First-principles data

Q: What does transition-state theory on RPBE//r2SCAN+rVV10 give for the etch step *TaOCl + *Cl → TaOCl2(g) (the Ta is an adatom, and takes Cl from the terrace) on Ta(110) at a terrace loading of 3.3 Cl/nm² (surface unit cell of 1.23 nm²) (remark: not checked against measurements; a higher saddle may lie on the way; the products lie above the transition state)?
A: The log10 of the rate coefficient for barrier crossing in s⁻¹ at 25 °C is -5.3, the log10 of the rate coefficient for barrier crossing in s⁻¹ at 250 °C is 2.4 and the log10 of the rate coefficient for barrier crossing in s⁻¹ at 600 °C is 6.5.

Task: estimate the transition-state theory on HSE06-D3(BJ)//r2SCAN+rVV10 result for the etch step (*N)SiF3 + HF(g) + H2O(g) → *NH + H2O(g) + SiF4(g) (HF breaking the last Si-N back bond, with H2O as the proton's relay; once the site has reacted with 2 HF) on OH/NH-terminated β-Si3N4(0001) (6.0 OH/nm², 6.0 NH/nm²) (1.50 nm² supercell) (remark: r2SCAN+rVV10 missed its lab check on barriers; the adsorbed state has already changed a bond; the reference surface relaxed to a lower form; the surface is metastable, as it has a lower form).
Answer: log₁₀ of the surface reaction rate constant k (s⁻¹) from the adsorbed state at 25 °C -11.8, log₁₀ of the surface reaction rate constant k (s⁻¹) from the adsorbed state at 250 °C -1.8 and log₁₀ of the surface reaction rate constant k (s⁻¹) from the adsorbed state at 600 °C 3.5

Task: estimate the transition-state theory on rev-vdW-DF2//r2SCAN+rVV10 result for the reaction SiH2CH3* + H* → SiH2* + CH4(g) (elimination from an adsorbed fragment; the group's CH3 leaves with the other site's H) at the two atoms of one dimer (Ge-SiH2CH3 and Ge-H) on hydrogen-passivated (2×1) reconstruction of the germanium (001) surface, outside the reaction site (surface cell area 2.56 nm²) (remark: not checked against measurements).
Answer: log10 k (s⁻¹) for barrier crossing from the initial state of the path, 300 °C -7.0, log10 k (s⁻¹) for barrier crossing from the initial state of the path, 400 °C -4.1 and log10 k (s⁻¹) for barrier crossing from the initial state of the path, 500 °C -1.9

Task: estimate the transition-state theory on rev-vdW-DF2//r2SCAN+rVV10 result for the reaction O-H* + InMe3 → O-InMe2* + CH4 (first ligand exchange) on α-quartz SiO2(10-10) with 7.6 vicinal silanols per nm² (surface cell area 1.31 nm²) (remark: r2SCAN+rVV10 missed its lab check on barriers).
Answer: log10 k (s⁻¹) for barrier crossing from the adsorbed state, 300 °C 10.5 and log10 k (s⁻¹) for barrier crossing from the adsorbed state, 400 °C 10.7

Q: What does transition-state theory on HSE06-D3(BJ)//r2SCAN+rVV10 with a ωB97M-V cluster correction give for the etch step (*Si)2Si(OH)2 + H2O(g) + H2O(g) → (*Si)Si(OH)3 + *SiH + H2O(g) (H2O breaking the Si-Si back bond, with a second H2O as the proton's relay; once the site has reacted with 1 H2O) on Si0.5Ge0.5(100)-(2×1), with one H on each dimer atom (at the Si that starts bonded to O at 1.64, O at 1.65, Si at 2.36 and Si at 2.36 Å, whose 2.36 Å bond breaks, 1.22 nm² cell) (remark: r2SCAN+rVV10 missed its lab check on barriers; one random arrangement of the alloy)?
A: The log₁₀ of the surface reaction rate constant k (s⁻¹) from the adsorbed state at 25 °C is -13.4, the log₁₀ of the surface reaction rate constant k (s⁻¹) from the adsorbed state at 250 °C is -2.9 and the log₁₀ of the surface reaction rate constant k (s⁻¹) from the adsorbed state at 600 °C is 2.5.

Task: estimate the transition-state theory on r2SCAN+rVV10 result for the etch step Cl(g) → Cl (on the site's own Si), with the surface's Ge-Si parted (the first reaction of Cl• near the Si-Si back bond of (*Ge)(*Si)SiCl2; once the site has reacted with 1 Cl2; Ge in place of one of the site's Si neighbours) on Si(100)-(2×1), with one Cl on each dimer atom (1.18 nm² cell) (remark: this method missed its lab check on barriers; another bond may react more easily; includes the strain of a crowded layer; semilocal DFT tends to lower or remove radicals' barriers).
Answer: log₁₀ of the surface reaction rate constant k (s⁻¹) from the adsorbed state at 25 °C 10.7, log₁₀ of the surface reaction rate constant k (s⁻¹) from the adsorbed state at 250 °C 11.3 and log₁₀ of the surface reaction rate constant k (s⁻¹) from the adsorbed state at 600 °C 11.6

Task: estimate the transition-state theory on RPBE//r2SCAN+rVV10 result for the reaction O-H* + GaCl3 → O-GaCl2* + HCl (first ligand exchange) on hydroxylated m-HfO2(-111) (2.3 terminal OH nm⁻², 2.3 bridging OH nm⁻²) (1.31 nm² surface cell) (remark: r2SCAN+rVV10 missed its lab check on barriers; a higher saddle may lie on the way).
Answer: log10 k for the surface reaction of the adsorbed reactant (k in s⁻¹, 100 °C) -3.2, log10 k for the surface reaction of the adsorbed reactant (k in s⁻¹, 200 °C) 0.1, log10 k for the surface reaction of the adsorbed reactant (k in s⁻¹, 300 °C) 2.2 and log10 k for the surface reaction of the adsorbed reactant (k in s⁻¹, 400 °C) 3.7

Task: estimate the transition-state theory on r2SCAN+rVV10 result for the ligand transfer O* + TiF4 → O-TiF3* + F*, which hands F to a top Al atom (originally bonded to 3 O) on adsorbate-free α-Al2O3(0001) (surface unit cell of 1.37 nm²) (remark: not checked against measurements; a higher saddle may lie on the way).
Answer: log10 k (k in s⁻¹) at 150 °C, starting from the adsorbed state 11.4, log10 k (k in s⁻¹) at 250 °C, starting from the adsorbed state 11.7 and log10 k (k in s⁻¹) at 350 °C, starting from the adsorbed state 11.9